Relaxed structures from a DFT study of the reaction O-H* + O-SnMe(NMe2)2* → (O)2SnMe(NMe2)* + HNMe2 (later ligand exchange; following O-H* + SnMe(NMe2)3 → O-SnMe(NMe2)2* + HNMe2; the grafted Sn is bonded to one O of the surface) on amorphous SiO2 with 4.1 OH per nm²

They can include metastable forms, forms that only their symmetry keeps from distorting, and reference structures, such as a clean host or a free molecule. Many lattices were held, and may come from another functional. Learned potentials proposed many of the starting structures, and made any amorphous part.

A slab (5 C, 26 H, 2 N, 60 O, 29 Si and 1 Sn atoms), relaxed in r2SCAN+rVV10 with the first 34 atoms held:
123
Lattice="12.0481 0 0 -0.1842 12.0409 0 0 0 27.5" pbc="T T F"
H 6.495 8.504 6
H 1.397 2.37 6.221
H 5.891 4.253 6.189
H 11.44 11.547 6.235
O 0.269 11.591 6.618
O 0.771 2.226 6.933
O 8.161 3.645 7.092
H 10.633 4.226 7.212
Si 6.606 3.958 7.436
Si 6.571 8.685 7.449
Si 0.771 0.764 7.654
O 7.192 10.182 7.743
H 2.94 4.14 7.884
Si 9.444 3.98 8.027
O 5.941 2.668 8.148
O 7.549 7.546 8.092
O 5.076 8.57 8.086
O 2.237 0.405 8.21
O 6.488 5.182 8.481
O 9.145 0.083 8.704
O 11.695 0.874 8.784
O 9.067 5.368 8.81
O 3.884 10.753 8.875
O 9.703 2.679 8.951
Si 7.654 6.183 8.968
Si 7.948 10.878 9
Si 3.326 0.06 9.347
Si 10.2 1.178 9.301
Si 4.285 9.267 9.312
O 8.806 9.659 9.647
O 2.968 8.441 9.835
O 6.863 11.426 10.101
O 5.329 9.28 10.562
O 2.308 11.819 10.685
Si 3.021 4.299 9.328
O 3.025 5.894 9.46
O 4.472 1.163 9.66
Si 5.365 2.513 9.667
O 4.388 3.748 9.992
O 1.81 3.594 10.145
O 7.311 6.422 10.532
Si 2.849 7.021 10.574
O 6.53 2.61 10.806
O 10.349 1.096 10.902
Si 9.191 9.468 11.218
O 1.4 6.787 11.266
O 11.728 3.288 11.528
O 10.671 10.001 11.508
O 4.128 7.034 11.587
Si 1.296 3.322 11.659
O 8.997 7.954 11.712
Si 7.108 11.492 11.703
O 9.042 3.187 11.751
Si 10.454 2.375 11.901
Si 4.964 8.403 11.915
Si 7.618 2.434 11.997
Si 7.655 7.071 11.965
Si 1.998 0.286 12.136
O 7.972 0.858 12.055
O 8.164 10.351 12.108
O 1.941 1.921 12.208
O 0.318 11.799 12.366
O 6.408 7.988 12.5
O 1.693 4.582 12.632
Si 1.165 6.132 12.74
O 5.855 11.338 12.717
Si 11.417 10.587 12.817
O 3.988 9.27 12.864
O 7.94 6.012 13.142
O 11.709 6.16 13.34
O 2.75 11.628 13.267
O 10.721 1.853 13.396
O 0.231 9.341 13.37
O 7.141 2.776 13.508
O 1.964 7.193 13.696
O 10.35 11.245 13.877
H 4.874 4.472 13.974
Si 3.363 10.286 13.96
H 3.644 2.328 14.289
Si 1.163 8.459 14.37
H 7.992 10.361 14.447
Si 5.95 11.288 14.365
Si 10.333 0.718 14.477
H 3.547 5.407 14.695
Si 8.281 6.362 14.711
O 9.703 7.161 14.727
O 6.251 0.747 14.935
O 8.795 1.032 14.876
Si 7.406 1.884 14.865
C 4.447 4.824 14.928
Si 11.205 6.58 14.859
O 2.287 9.498 14.887
O 7.121 10.271 14.856
O 4.56 10.724 14.943
H 2.267 3.206 14.981
C 3.236 2.746 15.223
H 7.022 8.194 15.156
H 5.167 5.509 15.389
O 7.124 7.26 15.392
O 0.15 7.76 15.42
O 8.555 5.025 15.563
O 11.322 0.795 15.753
N 4.119 3.727 15.827
H 7.946 4.271 15.768
H 3.049 1.912 15.907
O 11.271 5.31 15.854
H 10.382 4.934 15.992
O 7.268 2.849 16.136
H 11.421 1.641 16.198
Sn 5.491 3.144 17.164
H 5.224 0.488 17.452
H 5.852 6.693 17.538
H 4.301 5.851 17.745
C 5.104 1.308 18.159
C 5.297 5.989 18.175
N 5.974 4.711 18.313
H 7.963 5.472 18.253
H 4.085 1.315 18.547
H 7.792 3.846 18.935
C 7.311 4.827 18.863
H 5.805 1.197 18.986
H 5.171 6.452 19.165
H 7.27 5.253 19.875

A slab (5 C, 26 H, 2 N, 60 O, 29 Si and 1 Sn atoms), relaxed in r2SCAN+rVV10 with the first 34 atoms held:
123
Lattice="12.0481 0 0 -0.1842 12.0409 0 0 0 27.5" pbc="T T F"
H 6.495 8.504 6
H 1.397 2.37 6.221
H 5.891 4.253 6.189
H 11.44 11.547 6.235
O 0.269 11.591 6.618
O 0.771 2.226 6.933
O 8.161 3.645 7.092
H 10.633 4.226 7.212
Si 6.606 3.958 7.436
Si 6.571 8.685 7.449
Si 0.771 0.764 7.654
O 7.192 10.182 7.743
H 2.94 4.14 7.884
Si 9.444 3.98 8.027
O 5.941 2.668 8.148
O 7.549 7.546 8.092
O 5.076 8.57 8.086
O 2.237 0.405 8.21
O 6.488 5.182 8.481
O 9.145 0.083 8.704
O 11.695 0.874 8.784
O 9.067 5.368 8.81
O 3.884 10.753 8.875
O 9.703 2.679 8.951
Si 7.654 6.183 8.968
Si 7.948 10.878 9
Si 3.326 0.06 9.347
Si 10.2 1.178 9.301
Si 4.285 9.267 9.312
O 8.806 9.659 9.647
O 2.968 8.441 9.835
O 6.863 11.426 10.101
O 5.329 9.28 10.562
O 2.308 11.819 10.685
Si 3.02 4.299 9.329
O 3.022 5.895 9.461
O 4.473 1.163 9.66
Si 5.366 2.514 9.669
O 4.388 3.748 9.992
O 1.81 3.595 10.149
O 7.311 6.426 10.53
Si 2.849 7.021 10.576
O 6.532 2.613 10.808
O 10.351 1.095 10.902
Si 9.192 9.467 11.215
O 1.404 6.79 11.275
O 11.731 3.284 11.539
O 10.675 10.001 11.493
O 4.131 7.033 11.586
Si 1.299 3.322 11.666
O 8.999 7.954 11.713
Si 7.109 11.491 11.703
O 9.047 3.182 11.764
Si 10.459 2.369 11.91
Si 4.965 8.402 11.915
O 7.975 0.856 12.047
Si 7.62 2.431 12
Si 7.656 7.071 11.965
Si 2.001 0.29 12.135
O 8.167 10.35 12.109
O 1.95 1.923 12.21
O 0.319 11.805 12.361
O 6.409 7.988 12.501
O 1.696 4.583 12.638
Si 1.167 6.131 12.747
O 5.857 11.335 12.718
Si 11.423 10.585 12.799
O 3.986 9.268 12.862
O 7.941 6.006 13.135
O 11.71 6.168 13.344
O 0.25 9.342 13.342
O 2.751 11.629 13.266
O 10.731 1.838 13.402
O 7.142 2.761 13.513
O 1.967 7.19 13.705
O 10.353 11.225 13.868
H 4.875 4.493 14.032
Si 3.363 10.286 13.957
H 3.637 2.345 14.349
Si 1.165 8.464 14.36
H 7.971 10.32 14.388
Si 5.95 11.28 14.366
Si 10.33 0.704 14.47
Si 8.286 6.34 14.707
O 9.698 7.157 14.725
H 3.551 5.416 14.774
O 7.122 10.259 14.848
O 6.244 0.736 14.944
O 8.783 0.985 14.853
Si 7.409 1.863 14.866
Si 11.205 6.591 14.865
O 2.282 9.506 14.886
O 4.559 10.717 14.944
C 4.457 4.836 14.994
H 2.272 3.224 15.071
H 7.012 8.158 15.157
C 3.243 2.759 15.291
O 7.124 7.227 15.397
O 0.135 7.793 15.411
O 8.576 4.999 15.541
H 5.178 5.52 15.451
O 11.312 0.911 15.739
H 7.971 4.246 15.758
N 4.141 3.732 15.888
O 11.313 5.347 15.881
H 3.062 1.923 15.974
H 10.468 4.883 15.996
O 7.29 2.823 16.141
H 11.334 0.24 16.423
Sn 5.533 3.132 17.197
H 5.186 0.479 17.468
H 5.961 6.667 17.598
H 4.399 5.852 17.825
C 5.138 1.294 18.19
C 5.404 5.969 18.239
H 8.057 5.41 18.254
N 6.059 4.677 18.358
H 4.145 1.335 18.639
H 7.883 3.781 18.921
C 7.412 4.768 18.874
H 5.883 1.146 18.973
H 5.303 6.427 19.234
H 7.402 5.184 19.891

A slab (5 C, 26 H, 2 N, 60 O, 29 Si and 1 Sn atoms), relaxed in r2SCAN+rVV10 with the first 34 atoms held:
123
Lattice="12.0481 0 0 -0.1842 12.0409 0 0 0 27.5" pbc="T T F"
H 6.495 8.504 6
H 1.397 2.37 6.221
H 5.891 4.253 6.189
H 11.44 11.547 6.236
O 0.269 11.59 6.618
O 0.771 2.226 6.933
O 8.161 3.645 7.092
H 10.634 4.226 7.212
Si 6.606 3.958 7.436
Si 6.571 8.685 7.449
Si 0.771 0.764 7.654
O 7.192 10.182 7.744
H 2.94 4.14 7.884
Si 9.444 3.98 8.027
O 5.941 2.668 8.148
O 7.549 7.546 8.092
O 5.076 8.57 8.086
O 2.237 0.405 8.21
O 6.488 5.182 8.481
O 9.145 0.083 8.704
O 11.695 0.874 8.784
O 9.067 5.368 8.81
O 3.884 10.753 8.875
O 9.703 2.679 8.951
Si 7.654 6.183 8.968
Si 7.948 10.878 9
Si 3.326 0.06 9.346
Si 10.2 1.178 9.301
Si 4.285 9.267 9.312
O 8.806 9.659 9.647
O 2.968 8.441 9.835
O 6.863 11.426 10.101
O 5.329 9.28 10.562
O 2.308 11.819 10.685
Si 3.017 4.294 9.327
O 3.012 5.89 9.463
O 4.472 1.163 9.661
Si 5.366 2.515 9.67
O 4.383 3.747 9.993
O 1.804 3.58 10.134
O 7.315 6.418 10.535
Si 2.849 7.02 10.573
O 6.526 2.619 10.813
O 10.35 1.094 10.902
Si 9.195 9.474 11.217
O 1.404 6.791 11.275
O 11.723 3.286 11.532
O 10.679 9.995 11.511
Si 1.291 3.311 11.649
O 4.131 7.03 11.583
O 9 7.957 11.708
Si 7.108 11.493 11.706
O 9.04 3.186 11.761
Si 10.45 2.368 11.909
Si 4.961 8.403 11.912
O 7.969 0.862 12.045
Si 7.613 2.436 12.009
Si 7.655 7.083 11.961
Si 2.004 0.28 12.139
O 8.17 10.355 12.104
O 1.94 1.915 12.205
O 0.332 11.779 12.379
O 6.406 7.994 12.495
O 1.703 4.572 12.617
Si 1.182 6.117 12.742
O 5.863 11.335 12.729
Si 11.413 10.58 12.828
O 3.975 9.265 12.852
O 7.942 6.048 13.164
O 11.717 6.146 13.336
O 2.763 11.631 13.272
O 10.725 1.846 13.4
O 0.213 9.319 13.388
O 7.141 2.771 13.521
O 1.974 7.178 13.704
O 10.352 11.239 13.882
Si 3.374 10.285 13.957
H 2.99 3.082 14.368
Si 1.176 8.452 14.365
Si 5.961 11.293 14.38
Si 10.344 0.717 14.499
H 8.029 10.438 14.536
Si 8.271 6.462 14.714
O 9.726 7.204 14.716
Si 11.208 6.58 14.839
O 8.785 0.995 14.851
Si 7.407 1.874 14.879
O 2.292 9.495 14.884
O 7.136 10.271 14.864
O 4.575 10.697 14.941
O 6.253 0.743 14.959
H 3.824 5.334 15.023
H 7.035 8.312 15.135
H 1.589 2.397 15.201
C 2.499 2.989 15.343
O 7.134 7.378 15.381
O 0.181 7.73 15.437
O 8.429 5.111 15.614
O 11.318 0.808 15.765
H 9.37 4.947 15.83
O 11.16 5.306 15.829
N 2.188 4.314 15.859
H 3.182 2.429 16.002
H 7.582 3.733 16.044
C 3.372 5.149 16.007
O 7.293 2.804 16.177
H 11.464 1.664 16.268
H 3.116 6.125 16.43
H 4.14 4.684 16.644
Sn 0.593 4.627 17.024
N 11.781 2.814 17.502
H 9.805 3.573 17.54
H 1.605 1.897 17.846
H 0.948 7.093 17.995
H 9.983 1.927 18.139
C 10.455 2.917 18.122
C 0.618 1.968 18.312
H 0.203 0.955 18.363
C 0.782 6.147 18.509
H 11.903 6.201 19.08
H 10.495 3.29 19.157
H 1.617 5.929 19.175
H 0.738 2.336 19.343

A slab (5 C, 26 H, 2 N, 60 O, 29 Si and 1 Sn atoms), relaxed in r2SCAN+rVV10 with the first 34 atoms held:
123
Lattice="12.0481 0 0 -0.1842 12.0409 0 0 0 27.5" pbc="T T F"
H 6.495 8.504 6
H 1.397 2.37 6.221
H 5.891 4.253 6.189
H 11.44 11.547 6.235
O 0.269 11.591 6.618
O 0.771 2.226 6.933
O 8.161 3.645 7.092
H 10.633 4.226 7.212
Si 6.606 3.958 7.436
Si 6.571 8.685 7.449
Si 0.771 0.764 7.654
O 7.192 10.182 7.743
H 2.94 4.14 7.884
Si 9.444 3.98 8.027
O 5.941 2.668 8.148
O 7.549 7.546 8.092
O 5.076 8.57 8.086
O 2.237 0.405 8.21
O 6.488 5.182 8.481
O 9.145 0.083 8.704
O 11.695 0.874 8.784
O 9.067 5.368 8.81
O 3.884 10.753 8.875
O 9.703 2.679 8.951
Si 7.654 6.183 8.968
Si 7.948 10.878 9
Si 3.326 0.06 9.347
Si 10.2 1.178 9.301
Si 4.285 9.267 9.312
O 8.806 9.659 9.647
O 2.968 8.441 9.835
O 6.863 11.426 10.101
O 5.329 9.28 10.562
O 2.308 11.819 10.685
Si 3.017 4.293 9.327
O 3.008 5.889 9.465
O 4.471 1.164 9.661
Si 5.366 2.515 9.67
O 4.386 3.749 9.992
O 1.806 3.575 10.133
O 7.313 6.416 10.536
Si 2.846 7.021 10.574
O 6.527 2.618 10.812
O 10.35 1.093 10.902
Si 9.195 9.472 11.217
O 1.403 6.793 11.279
O 11.725 3.285 11.53
O 10.68 9.991 11.511
Si 1.292 3.309 11.648
O 4.129 7.031 11.584
O 8.999 7.956 11.707
Si 7.109 11.493 11.706
O 9.041 3.186 11.761
Si 10.451 2.368 11.909
Si 4.96 8.403 11.911
O 7.97 0.862 12.046
Si 7.614 2.436 12.008
Si 7.653 7.082 11.962
Si 2.003 0.279 12.14
O 8.17 10.354 12.104
O 1.939 1.914 12.209
O 0.332 11.776 12.379
O 6.405 7.995 12.494
O 1.705 4.571 12.614
Si 1.183 6.116 12.746
O 5.863 11.337 12.729
Si 11.412 10.578 12.828
O 3.975 9.265 12.854
O 7.94 6.049 13.167
O 11.72 6.14 13.344
O 2.764 11.631 13.272
O 10.727 1.847 13.4
O 0.21 9.317 13.393
O 7.142 2.772 13.52
O 1.974 7.181 13.704
O 10.347 11.238 13.877
Si 3.375 10.285 13.958
H 3.037 3.156 14.379
Si 1.176 8.452 14.368
Si 5.962 11.295 14.38
Si 10.346 0.715 14.497
H 8.03 10.437 14.524
Si 8.269 6.471 14.715
O 9.727 7.209 14.714
Si 11.206 6.581 14.844
O 8.79 0.999 14.854
Si 7.409 1.877 14.879
O 2.293 9.495 14.885
O 7.138 10.274 14.862
O 4.576 10.699 14.941
O 6.256 0.744 14.959
H 3.837 5.402 15.062
H 7.041 8.329 15.13
H 1.623 2.456 15.177
C 2.522 3.06 15.341
O 7.135 7.394 15.376
O 0.184 7.728 15.442
O 8.421 5.124 15.623
O 11.325 0.8 15.759
N 2.177 4.383 15.843
H 9.361 4.964 15.847
O 11.148 5.314 15.842
H 3.195 2.511 16.019
H 7.577 3.738 16.04
C 3.347 5.231 16.03
O 7.294 2.809 16.175
H 11.486 1.656 16.261
H 3.063 6.212 16.423
H 4.093 4.785 16.706
Sn 0.582 4.632 17.029
N 11.797 2.799 17.485
H 9.795 3.485 17.492
H 1.643 1.935 17.853
H 10.031 1.866 18.14
C 10.465 2.872 18.097
H 0.691 7.081 18.091
C 0.649 1.978 18.306
H 0.262 0.953 18.35
C 0.757 6.102 18.566
H 10.485 3.276 19.121
H 1.713 5.998 19.077
H 0.744 2.348 19.338
H -0.06 5.982 19.277

A slab (5 C, 26 H, 2 N, 60 O, 29 Si and 1 Sn atoms), relaxed in r2SCAN+rVV10 with the first 34 atoms held:
123
Lattice="12.0481 0 0 -0.1842 12.0409 0 0 0 27.5" pbc="T T F"
H 6.495 8.504 6
H 1.397 2.37 6.221
H 5.891 4.253 6.189
H 11.44 11.547 6.235
O 0.269 11.591 6.618
O 0.771 2.226 6.933
O 8.161 3.645 7.092
H 10.633 4.226 7.212
Si 6.606 3.958 7.436
Si 6.571 8.685 7.449
Si 0.771 0.764 7.654
O 7.192 10.182 7.743
H 2.94 4.14 7.884
Si 9.444 3.98 8.027
O 5.941 2.668 8.148
O 7.549 7.546 8.092
O 5.076 8.57 8.086
O 2.237 0.405 8.21
O 6.488 5.182 8.481
O 9.145 0.083 8.704
O 11.695 0.874 8.784
O 9.067 5.368 8.81
O 3.884 10.753 8.875
O 9.703 2.679 8.951
Si 7.654 6.183 8.968
Si 7.948 10.878 9
Si 3.326 0.06 9.347
Si 10.2 1.178 9.301
Si 4.285 9.267 9.312
O 8.806 9.659 9.647
O 2.968 8.441 9.835
O 6.863 11.426 10.101
O 5.329 9.28 10.562
O 2.308 11.819 10.685
Si 3.016 4.296 9.333
O 2.996 5.892 9.476
O 4.471 1.166 9.664
Si 5.368 2.517 9.671
O 4.391 3.754 9.989
O 1.815 3.584 10.161
O 7.33 6.413 10.541
Si 2.843 7.025 10.587
O 6.534 2.621 10.813
O 10.36 1.092 10.901
Si 9.194 9.468 11.214
O 1.408 6.798 11.313
O 10.689 9.988 11.469
O 11.742 3.274 11.564
O 4.131 7.035 11.588
Si 1.31 3.316 11.681
O 9.005 7.958 11.722
Si 7.115 11.499 11.703
O 9.06 3.185 11.764
Si 10.464 2.359 11.915
Si 4.966 8.403 11.913
O 7.988 0.865 12.034
Si 7.628 2.438 12.003
Si 7.66 7.077 11.974
Si 2.016 0.289 12.139
O 8.181 10.363 12.105
O 1.964 1.92 12.231
O 0.333 11.801 12.364
O 6.414 8.005 12.483
O 1.707 4.575 12.655
O 5.867 11.365 12.728
Si 1.179 6.119 12.779
Si 11.449 10.56 12.769
O 3.985 9.268 12.861
O 7.928 6.055 13.192
O 0.293 9.322 13.297
O 2.761 11.631 13.275
O 10.725 1.803 13.402
O 11.719 6.141 13.382
O 7.173 2.767 13.521
O 1.975 7.167 13.754
O 10.388 11.181 13.856
Si 3.381 10.288 13.961
Si 1.178 8.465 14.36
Si 5.957 11.333 14.38
Si 10.326 0.653 14.458
H 8.034 10.507 14.482
Si 8.201 6.519 14.745
O 8.786 0.925 14.838
O 9.711 7.153 14.782
Si 7.443 1.874 14.878
Si 11.214 6.581 14.891
O 2.287 9.516 14.892
O 7.159 10.337 14.853
O 4.581 10.72 14.941
O 6.254 0.778 14.972
H 7.13 8.533 15.04
O 7.152 7.6 15.31
O 0.113 7.841 15.408
O 8.14 5.251 15.741
O 11.232 0.787 15.8
H 12.008 0.225 15.851
O 11.367 5.352 15.899
H 7.624 3.779 15.974
O 7.45 2.817 16.164
H 8.491 5.556 16.691
H 9.922 7.805 17.362
H 9.554 2.619 17.521
H 11.276 2.22 17.687
Sn 10.923 4.889 17.779
H 1.79 6.765 17.884
N 9.151 5.953 18.025
C 10.472 2.844 18.068
H 0.238 7.588 18.081
H 8.313 7.882 18.078
C 9.296 7.405 18.163
C 0.946 6.919 18.575
H 8.147 4.339 18.943
H 2.107 4.519 18.969
N 0.304 5.676 18.971
H 7.305 5.891 19.025
H 10.323 2.668 19.135
C 8.29 5.414 19.082
H 9.739 7.683 19.13
H 1.333 7.434 19.465
C 1.237 4.758 19.603
H 0.742 3.819 19.867
H 8.695 5.594 20.089
H 1.621 5.199 20.533

A slab (5 C, 26 H, 2 N, 60 O, 29 Si and 1 Sn atoms), relaxed in r2SCAN+rVV10 with the first 34 atoms held:
123
Lattice="12.0481 0 0 -0.1842 12.0409 0 0 0 27.5" pbc="T T F"
H 6.495 8.504 6
H 1.397 2.37 6.221
H 5.891 4.253 6.189
H 11.44 11.547 6.235
O 0.269 11.591 6.618
O 0.771 2.226 6.933
O 8.161 3.645 7.092
H 10.633 4.226 7.212
Si 6.606 3.958 7.436
Si 6.571 8.685 7.449
Si 0.771 0.764 7.654
O 7.192 10.182 7.743
H 2.94 4.14 7.884
Si 9.444 3.98 8.027
O 5.941 2.668 8.148
O 7.549 7.546 8.092
O 5.076 8.57 8.086
O 2.237 0.405 8.21
O 6.488 5.182 8.481
O 9.145 0.083 8.704
O 11.695 0.874 8.784
O 9.067 5.368 8.81
O 3.884 10.753 8.875
O 9.703 2.679 8.951
Si 7.654 6.183 8.968
Si 7.948 10.878 9
Si 3.326 0.06 9.347
Si 10.2 1.178 9.301
Si 4.285 9.267 9.312
O 8.806 9.659 9.647
O 2.968 8.441 9.835
O 6.863 11.426 10.101
O 5.329 9.28 10.562
O 2.308 11.819 10.685
Si 3.016 4.299 9.333
O 3.006 5.894 9.473
O 4.472 1.164 9.663
Si 5.364 2.516 9.665
O 4.389 3.751 9.991
O 1.813 3.591 10.16
O 7.328 6.409 10.541
Si 2.842 7.024 10.586
O 6.543 2.614 10.791
O 10.36 1.095 10.902
Si 9.195 9.467 11.213
O 1.405 6.794 11.302
O 10.681 10.003 11.477
O 11.741 3.28 11.559
O 4.131 7.036 11.588
Si 1.309 3.325 11.68
O 9.006 7.954 11.712
Si 7.116 11.496 11.702
O 9.059 3.184 11.763
Si 10.467 2.363 11.915
Si 4.969 8.401 11.913
O 7.994 0.86 12.03
Si 7.63 2.433 11.979
Si 7.665 7.071 11.974
Si 2.015 0.296 12.137
O 8.173 10.354 12.108
O 1.964 1.927 12.226
O 0.332 11.811 12.371
O 6.417 7.996 12.487
O 1.704 4.583 12.654
O 5.872 11.369 12.731
Si 1.176 6.13 12.779
Si 11.44 10.576 12.78
O 3.998 9.274 12.862
O 7.942 6.046 13.189
O 0.278 9.339 13.312
O 2.77 11.64 13.268
O 10.727 1.817 13.405
O 11.725 6.157 13.393
O 7.132 2.762 13.484
O 1.983 7.19 13.732
O 10.371 11.207 13.856
Si 3.382 10.295 13.955
Si 1.179 8.474 14.359
H 8.007 10.401 14.409
Si 5.96 11.317 14.38
Si 10.314 0.676 14.467
Si 8.266 6.507 14.736
O 9.713 7.264 14.706
O 8.776 0.985 14.844
Si 7.407 1.882 14.841
O 7.151 10.307 14.85
Si 11.196 6.619 14.897
O 2.289 9.528 14.882
O 4.579 10.722 14.943
O 6.252 0.763 14.98
H 7.061 8.417 15.073
O 7.13 7.486 15.339
O 0.138 7.842 15.417
O 8.348 5.226 15.718
O 11.185 0.808 15.826
H 7.598 3.829 15.82
H 11.965 0.256 15.912
O 11.185 5.417 15.932
O 7.344 2.899 16.082
H 11.276 2.913 17.284
Sn 9.671 5.029 17.275
H 10.185 8.401 17.288
H 6.531 6.11 17.351
H 8.498 7.906 17.513
H 9.637 2.361 17.693
C 10.39 3.127 17.878
H 7.193 3.868 17.878
C 9.472 7.96 18.004
H -0.061 7.096 18.322
N 7.61 4.635 18.407
C 6.696 5.79 18.379
N 9.891 6.654 18.502
H 5.737 5.538 18.845
H 9.385 8.658 18.85
H 10.645 3.149 18.939
H 7.156 6.606 18.938
C 11.241 6.735 19.049
H 11.572 5.756 19.416
H 8.391 3.242 19.78
C 7.856 4.192 19.785
H 11.247 7.425 19.904
H 6.915 4.066 20.334
H 8.464 4.947 20.289

A slab (3 C, 19 H, 1 N, 60 O, 29 Si and 1 Sn atoms), relaxed in r2SCAN+rVV10 with the first 34 atoms held:
113
Lattice="12.0481 0 0 -0.1842 12.0409 0 0 0 27.5" pbc="T T F"
H 6.495 8.504 6
H 1.397 2.37 6.221
H 5.891 4.253 6.189
H 11.44 11.547 6.235
O 0.269 11.591 6.618
O 0.771 2.226 6.933
O 8.161 3.645 7.092
H 10.633 4.226 7.212
Si 6.606 3.958 7.436
Si 6.571 8.685 7.449
Si 0.771 0.764 7.654
O 7.192 10.182 7.743
H 2.94 4.14 7.884
Si 9.444 3.98 8.027
O 5.941 2.668 8.148
O 7.549 7.546 8.092
O 5.076 8.57 8.086
O 2.237 0.405 8.21
O 6.488 5.182 8.481
O 9.145 0.083 8.704
O 11.695 0.874 8.784
O 9.067 5.368 8.81
O 3.884 10.753 8.875
O 9.703 2.679 8.951
Si 7.654 6.183 8.968
Si 7.948 10.878 9
Si 3.326 0.06 9.347
Si 10.2 1.178 9.301
Si 4.285 9.267 9.312
O 8.806 9.659 9.647
O 2.968 8.441 9.835
O 6.863 11.426 10.101
O 5.329 9.28 10.562
O 2.308 11.819 10.685
Si 3.007 4.298 9.331
O 3.003 5.894 9.463
O 4.472 1.164 9.66
Si 5.36 2.519 9.666
O 4.377 3.749 9.988
O 1.797 3.6 10.157
O 7.326 6.424 10.537
Si 2.848 7.022 10.578
O 6.529 2.633 10.799
O 10.348 1.095 10.902
Si 9.203 9.481 11.215
O 1.41 6.794 11.296
O 10.686 10.016 11.488
O 11.731 3.272 11.567
O 4.138 7.028 11.578
Si 1.3 3.319 11.677
O 9.01 7.967 11.72
Si 7.111 11.492 11.704
O 9.042 3.186 11.77
Si 10.449 2.359 11.92
Si 4.965 8.4 11.911
O 7.961 0.867 12.029
Si 7.609 2.44 11.994
Si 7.665 7.086 11.965
Si 2.02 0.296 12.14
O 8.184 10.366 12.108
O 1.97 1.929 12.218
O 0.338 11.814 12.37
O 6.412 7.993 12.497
O 1.698 4.579 12.652
O 5.871 11.32 12.73
Si 1.184 6.127 12.766
O 3.972 9.261 12.846
Si 11.445 10.588 12.796
O 7.958 6.039 13.159
O 0.277 9.33 13.3
O 2.782 11.638 13.263
O 10.697 1.817 13.409
O 11.723 6.154 13.374
O 7.113 2.761 13.505
O 1.974 7.181 13.735
Si 3.377 10.288 13.95
O 10.393 11.211 13.886
Si 1.182 8.483 14.35
Si 5.959 11.27 14.381
Si 10.304 0.676 14.489
H 8.022 10.406 14.503
Si 8.271 6.404 14.721
O 8.728 0.926 14.793
Si 7.376 1.836 14.838
O 9.717 7.167 14.783
Si 11.237 6.62 14.877
O 2.289 9.523 14.881
O 7.141 10.26 14.871
O 4.581 10.669 14.941
O 6.212 0.727 14.954
H 7.047 8.262 15.157
O 7.146 7.33 15.409
O 0.138 7.845 15.411
O 8.408 5.032 15.582
O 11.164 0.836 15.833
H 7.452 3.734 15.886
O 11.34 5.396 15.918
O 7.316 2.791 16.134
H 10.898 1.649 16.349
Sn 9.811 4.779 16.994
H 0.425 3.578 17.342
N 10.473 2.892 17.474
H 8.601 2.069 17.99
C 11.837 3.016 18.028
H 0.211 2.011 18.137
H 9.113 7.096 18.087
C 9.607 2.15 18.402
H 10.014 1.14 18.524
C 9.239 6.117 18.55
H 11.856 3.496 19.019
H 8.29 5.787 18.97
H 10.006 6.155 19.322
H 9.557 2.613 19.4

A slab (3 C, 19 H, 1 N, 60 O, 29 Si and 1 Sn atoms), relaxed in r2SCAN+rVV10 with the first 34 atoms held:
113
Lattice="12.0481 0 0 -0.1842 12.0409 0 0 0 27.5" pbc="T T F"
H 6.495 8.504 6
H 1.397 2.37 6.221
H 5.891 4.253 6.189
H 11.44 11.547 6.235
O 0.269 11.591 6.618
O 0.771 2.226 6.933
O 8.161 3.645 7.092
H 10.633 4.226 7.212
Si 6.606 3.958 7.436
Si 6.571 8.685 7.449
Si 0.771 0.764 7.654
O 7.192 10.182 7.743
H 2.94 4.14 7.884
Si 9.444 3.98 8.027
O 5.941 2.668 8.148
O 7.549 7.546 8.092
O 5.076 8.57 8.086
O 2.237 0.405 8.21
O 6.488 5.182 8.481
O 9.145 0.083 8.704
O 11.695 0.874 8.784
O 9.067 5.368 8.81
O 3.884 10.753 8.875
O 9.703 2.679 8.951
Si 7.654 6.183 8.968
Si 7.948 10.878 9
Si 3.326 0.06 9.347
Si 10.2 1.178 9.301
Si 4.285 9.267 9.312
O 8.806 9.659 9.647
O 2.968 8.441 9.835
O 6.863 11.426 10.101
O 5.329 9.28 10.562
O 2.308 11.819 10.685
Si 3.014 4.298 9.332
O 2.999 5.894 9.47
O 4.47 1.165 9.662
Si 5.365 2.517 9.667
O 4.387 3.752 9.989
O 1.809 3.592 10.157
O 7.329 6.419 10.539
Si 2.843 7.024 10.584
O 6.539 2.616 10.795
O 10.355 1.094 10.902
Si 9.2 9.472 11.213
O 1.406 6.793 11.306
O 10.684 10.012 11.477
O 11.74 3.277 11.562
O 4.134 7.031 11.583
Si 1.309 3.322 11.678
O 9.008 7.961 11.719
Si 7.113 11.492 11.702
O 9.053 3.181 11.767
Si 10.462 2.363 11.915
Si 4.965 8.401 11.911
O 7.975 0.86 12.044
Si 7.62 2.436 11.993
Si 7.662 7.08 11.972
Si 2.021 0.296 12.139
O 8.183 10.361 12.107
O 1.97 1.928 12.224
O 0.337 11.816 12.378
O 6.413 8.002 12.49
O 1.71 4.58 12.653
O 5.866 11.325 12.718
Si 1.185 6.125 12.78
O 3.972 9.265 12.847
Si 11.436 10.588 12.784
O 7.938 6.047 13.178
O 0.269 9.341 13.308
O 2.778 11.643 13.269
O 10.725 1.819 13.406
O 11.735 6.132 13.408
O 7.125 2.772 13.496
O 1.978 7.193 13.734
O 10.371 11.221 13.864
Si 3.383 10.291 13.951
Si 1.179 8.485 14.351
H 8.017 10.378 14.397
Si 5.967 11.282 14.369
Si 10.297 0.689 14.475
Si 8.243 6.457 14.739
O 9.71 7.192 14.747
O 7.164 10.282 14.843
O 6.241 0.734 14.939
O 8.766 1.01 14.856
Si 7.373 1.879 14.854
Si 11.217 6.621 14.898
O 2.283 9.537 14.88
O 4.589 10.683 14.936
H 7.071 8.376 15.117
O 7.137 7.441 15.371
O 0.134 7.852 15.41
O 8.334 5.131 15.66
O 11.162 0.836 15.84
H 12.001 0.376 15.901
H 7.445 3.78 15.921
O 11.277 5.431 15.974
O 7.233 2.838 16.127
Sn 9.732 4.983 17.132
H 10.556 2.462 17.372
H 9.133 8.369 17.412
H 10.828 7.853 17.586
H 8.879 2.601 17.955
C 9.868 3.055 17.973
C 9.85 7.856 18.072
N 9.442 6.504 18.423
H 7.342 6.927 18.487
H 10.235 3.162 18.993
H 9.941 8.448 18.992
C 8.146 6.483 19.093
H 7.855 5.457 19.346
H 8.212 7.046 20.033
